DFT results

ordered Ti$_2$Mo$_{0.5}$W$_{0.5}$SeTe$_5$ (No. 8) by SevenNet-l3i5 (machine-learned potential) (remark: doubtful: it includes the strain energy of another functional's geometry) -> energy of mixing from Ti2MoSeTe5 and Ti2WSeTe5 in the Cm structure 0.104 meV/atom